DFT results

amorphous HfO2 on amorphous In3GaZn2O8, Hf atom (bonded to 5 O at 1.96 to 2.07 Å; 2.3 Å from the defect's centre; 2.1 Å into the amorphous HfO2 from the interface) at an O vacancy with added 2 H (charge +4; at the interface) in a stack
functional: r2SCAN ΔSCF on HSE06 geometries
remark: atoms' shifts narrowly missed their lab check; one small model of the interface; includes a wider rearrangement of the stack; the passivant doesn't stay bonded at the defect; the frozen core made Hf's shifts 21% too large in test molecules
core-level Hf 4f binding-energy shift (relative to the same atom without the defect): 0.91 eV

bilayer of a-HfO₂ on top of a-SiO₂, Hf atom (bonded to 6 O at 1.94 to 2.23 Å; 4.2 Å from the defect's centre; 1.1 Å into the amorphous HfO2 from the interface) at interstitial O (charge -2; 1.4 Å into the amorphous SiO2 from the interface) in a stack
functional: r2SCAN ΔSCF on HSE06 geometries
remark: atoms' shifts narrowly missed their lab check; one small model of the interface; includes a wider rearrangement of the stack; a lower structure may be missing; the frozen core made Hf's shifts 21% too large in test molecules
core-level Hf 4f binding-energy shift (relative to the mean line inside the amorphous HfO2 without the defect): -0.57 eV

single-layer MoS₂ with an amorphous HfO₂ overlayer, Hf atom (bonded to 6 O at 2.07 to 2.21 Å; 2.1 Å from the defect's centre; 5.3 Å into the amorphous HfO2 from the interface) at an O vacancy (charge 0; 5.1 Å into the amorphous HfO2 from the interface) in a stack
functional: r2SCAN ΔSCF on HSE06+D3(BJ) geometries
remark: atoms' shifts narrowly missed their lab check; one small model of the interface; the frozen core made Hf's shifts 21% too large in test molecules
core-level Hf 4f binding-energy shift (relative to the same atom without the defect): -0.71 eV

o-phase Hf₀.₅Zr₀.₅O₂ with W(001) top and bottom electrodes, Hf atom (bonded to 4 O at 2.08 to 2.29 Å and 2 W at 3.04 to 3.12 Å; 2.2 Å from the defect's centre; 2.4 Å into the orthorhombic Hf0.5Zr0.5O2 from the electrode's outer plane that the polarization points towards) at an O vacancy (2.0 Å into the orthorhombic Hf0.5Zr0.5O2 from the electrode's outer plane that the polarization points towards) in a stack
functional: LAK ΔSCF on r2SCAN geometries
remark: atoms' shifts narrowly missed their lab check; one small model of the interface; without the defect, a final state screened by an electron from the metal, up to 1 eV under the poorly screened one; a final state screened by an electron from the metal, up to 1 eV under the poorly screened one; the frozen core made Hf's shifts 21% too large in test molecules
core-level Hf 4f binding-energy shift (relative to the same atom without the defect): -0.53 eV

HfZrO₄ in Pc, no. 7, F_O-La_Zr complex, polar orthorhombic phase, Hf and Zr in alternate (001) planes, charge 0, on the O site with 2 Zr at 2.04 to 2.16 Å and 1 Hf at 2.13 Å, atom: Hf with 6 O at 2.04 to 2.29 Å and 1 F at 2.11 Å, 2.1 Å from the defect
functional: PBEsol ΔSCF on r2SCAN geometries
remark: such values missed their lab check, which had only other elements; the frozen core may make Hf's shifts 10 to 20% too large
core-level Hf 4f binding-energy shift (relative to the perfect crystal): 0.13 eV

Pt(111)/amorphous HfO₂/Pt(111) stack, Hf atom (bonded to 5 O at 2.03 to 2.12 Å and 2 Pt at 2.95 to 3.15 Å; 4.2 Å from the defect's centre; 2.7 Å into the amorphous HfO2 from the electrode's outer plane) at H on O's site (1.9 Å into the amorphous HfO2 from the electrode's outer plane) in a stack
functional: r2SCAN ΔSCF
remark: atoms' shifts narrowly missed their lab check; one small model of the interface; the stack has a lower, rebuilt form; includes a wider rearrangement of the stack; atoms move off their sites; the frozen core made Hf's shifts 21% too large in test molecules
core-level Hf 4f binding-energy shift (relative to the same atom without the defect): 0.26 eV

m-HfO₂, C_O-Ta_Hf complex, charge -1, on the O site with 4 Hf at 2.14 to 2.25 Å, atom: Hf with 6 O at 2.06 to 2.28 Å and 1 C at 2.17 Å, 2.2 Å from the defect
functional: HSE06 ΔSCF on r2SCAN geometries
remark: such values missed their lab check, which had only other elements; the frozen core may make Hf's shifts 10 to 20% too large
core-level Hf 4f binding-energy shift (relative to the perfect crystal): -0.98 eV

orthorhombic Hf₀.₅Zr₀.₅O₂ slab between the (111) surfaces of two TiN electrodes, Hf atom (bonded to 1 H at 2.00 Å and 6 O at 2.06 to 2.48 Å; bonded to the added H; 2.7 Å into the orthorhombic Hf0.5Zr0.5O2 from the electrode's outer plane that the polarization points away from) at interstitial H (1.8 Å into the orthorhombic Hf0.5Zr0.5O2 from the electrode's outer plane that the polarization points away from) in a stack
functional: PBEsol ΔSCF on r2SCAN geometries
remark: atoms' shifts narrowly missed their lab check; one small model of the interface; the stack's own moments are left out; without the defect, a final state screened by an electron from the metal, up to 1 eV under the poorly screened one; a final state screened by an electron from the metal, up to 1 eV under the poorly screened one; the frozen core made Hf's shifts 21% too large in test molecules
core-level Hf 4f binding-energy shift (relative to the same atom without the defect): 0.01 eV
initial-state part of the Hf 4f shift (relative to the same atom without the defect): -0.15 eV
final-state (screening) part of the Hf 4f shift (relative to the same atom without the defect): 0.16 eV